* orthorhombic AgLi₃ in Cmmm, orthorhombic: HSE06 hybrid DFT DOS near EF (about ±0.2 eV) 0.347 states/eV per atom, mean carrier speed at the Fermi energy 8.290 10⁵ m/s
* tetragonal AgPd₅Se in P4/mmm, tetragonal: r2SCAN meta-GGA (remark: doubtful) DOS near EF (about ±0.2 eV) 0.472 states/eV per atom
* NiAs-type chromium(II) telluride: r2SCAN+rVV10 DOS near EF (about ±0.2 eV) 0.363 states/eV per atom, mean carrier speed at the Fermi energy 4.175 10⁵ m/s, spin polarization ratio near the Fermi energy 98.92 %, max. atomic spin moment ms 3.979 μB [lab value: ordered moment 2.45 μB (NiAs type, for Cr)]
* triclinic LiS₈ in P1̄, triclinic, at 1.5 GPa: DFT-LDA DOS near EF (about ±0.2 eV) 0.229 states/eV per atom
* cubic InTi₇N₂ in Fm3̄m, cubic: HSE06 hybrid DFT DOS near EF (about ±0.2 eV) 0.889 states/eV per atom
* NaCl-type scandium monoselenide, biaxially strained by -1% in the (001) plane: LAK DOS near EF (about ±0.2 eV) 0.613 states/eV per atom, mean carrier speed at the Fermi energy 6.556 10⁵ m/s, strain energy 3.773 meV per atom, half-trace of the in-plane stress tensor (compression negative) -2.364 GPa
* VMo3 in Fm-3m, on the lattice of VCr3: r2SCAN meta-GGA DOS near EF (about ±0.2 eV) 0.460 states/eV per atom, mean carrier speed at the Fermi energy 7.945 10⁵ m/s
* tetragonal Ru₂ZrHfSb₂ in P4̄m2, tetragonal, uniaxial ε_[110] = +2.4%, ε⊥ = 0: DFT (PBEsol) DOS near EF (about ±0.2 eV) 1.328 states/eV per atom, strain energy 7.926 meV per atom, stress along the uniaxial loading direction (positive for tension) 5.065 GPa
* VNi2Ga in Fm-3m: DFT (PBEsol) DOS near EF (about ±0.2 eV) 0.902 states/eV per atom, mean carrier speed at the Fermi energy 2.267 10⁵ m/s, arithmetic mean of the Voigt and Reuss shear moduli 41.35 GPa, VRH Young's modulus 116.3 GPa, elastic stiffness coefficient c11 211.6 GPa, elastic stiffness coefficient c12 203.3 GPa
* tetragonal In₃AuTi₄ in P4/mmm, tetragonal: DFT-LDA DOS near EF (about ±0.2 eV) 0.913 states/eV per atom
* orthorhombic SnNb₂ in Cmmm, orthorhombic, keeping the Hf₂Sn lattice: r2SCAN meta-GGA DOS near EF (about ±0.2 eV) 0.627 states/eV per atom
* SrAuIn2Ge in I4mm, +1% uniaxial strain along [110]: AM05 DOS near EF (about ±0.2 eV) 0.275 states/eV per atom
* D1a Ni₄W: BLYP DOS near EF (about ±0.2 eV) 0.996 states/eV per atom
* tetragonal Ni₃LaSi in P4mm, tetragonal: HSE06 hybrid DFT DOS near EF (about ±0.2 eV) 0.536 states/eV per atom
* fluorite-type CoSi2 in Fm-3m, +1% biaxial strain in the (111) plane: DFT (PBEsol) DOS near EF (about ±0.2 eV) 0.349 states/eV per atom, mean carrier speed at the Fermi energy 7.364 10⁵ m/s, direction-averaged Drude plasma frequency 6.390 eV, Drude ħω_p (ab-plane component) 6.367 eV, unscreened plasma frequency along c 6.436 eV, ρ0λ averaged over transport directions 9.341 10⁻¹⁶ Ω m² [lab value: unstrained CoSi2 (Fm-3m): plasma energy 5.8 eV (optical)]
* TaPt2Ag in P4/mmm: DFT-LDA DOS near EF (about ±0.2 eV) 0.637 states/eV per atom, mean carrier speed at the Fermi energy 4.090 10⁵ m/s
* tetragonal Sn₂CaSb in P4/mmm, tetragonal: SOGGA DOS near EF (about ±0.2 eV) 0.496 states/eV per atom
* C49 titanium disilicide in Cmcm, orthorhombic, biaxially strained by -2% in the (100) plane: r2SCAN meta-GGA DOS near EF (about ±0.2 eV) 0.248 states/eV per atom, strain energy 9.777 meV per atom, half-trace of the in-plane stress tensor (compression negative) -5.717 GPa
* cubic RuW₃ in Pm3̄n, cubic: HSE12s DOS near EF (about ±0.2 eV) 0.684 states/eV per atom
* orthorhombic PdZrGeSi in Pmn2₁, orthorhombic, keeping the ZrNiGeSi lattice: r2SCAN meta-GGA DOS near EF (about ±0.2 eV) 0.243 states/eV per atom
* rhombohedral YTi₂S in R3m, rhombohedral: DFT (PBEsol) DOS near EF (about ±0.2 eV) 1.207 states/eV per atom, mean carrier speed at the Fermi energy 1.753 10⁵ m/s, arithmetic mean of the Voigt and Reuss shear moduli 30.35 GPa, VRH Young's modulus 80.76 GPa, elastic stiffness coefficient c11 124.7 GPa, elastic stiffness coefficient c12 60.01 GPa
* orthorhombic Ni₂TaZr₃ in Fmm2, orthorhombic: mBEEF DOS near EF (about ±0.2 eV) 0.913 states/eV per atom
* tetragonal AlW₂Ti₃ in P4/mmm, tetragonal: LDA+SOC DOS near EF (about ±0.2 eV) 1.005 states/eV per atom
* La2PtPd in Fm-3m: TPSS DOS near EF (about ±0.2 eV) 0.831 states/eV per atom, mean carrier speed at the Fermi energy 5.301 10⁵ m/s
* hexagonal NiHf₆Sb₂ in P6̄2m, hexagonal, keeping the Hf₆NiGa₂ lattice: DFT (PBEsol) DOS near EF (about ±0.2 eV) 0.552 states/eV per atom
* cubic IrRuMoMg in F4̄3m, cubic: mTASK DOS near EF (about ±0.2 eV) 1.167 states/eV per atom, mean carrier speed at the Fermi energy 2.251 10⁵ m/s
* hexagonal InHf₂N in P6₃/mmc, hexagonal: HSE06 hybrid DFT DOS near EF (about ±0.2 eV) 0.302 states/eV per atom
* orthorhombic Ru₃Mo in Pmm2, orthorhombic: r2SCAN meta-GGA DOS near EF (about ±0.2 eV) 0.878 states/eV per atom, mean carrier speed at the Fermi energy 4.658 10⁵ m/s, direction-averaged Drude plasma frequency 6.846 eV, ρ0λ averaged over transport directions 5.958 10⁻¹⁶ Ω m², relative energy vs. the P63/mmc polymorph 39.45 meV per atom
* monoclinic WNb₅ in C2/m, monoclinic: HSE06 hybrid DFT DOS near EF (about ±0.2 eV) 1.036 states/eV per atom
* MAX-phase AlHf₂C: PBEsol+SOC DOS near EF (about ±0.2 eV) 0.303 states/eV per atom
* L12 AgPt₃: rev-vdW-DF2 DOS near EF (about ±0.2 eV) 0.915 states/eV per atom
* cubic RuBa₂LiO₆ in Fm3̄m, cubic: vdW-DF-C09 DOS near EF (about ±0.2 eV) 0.554 states/eV per atom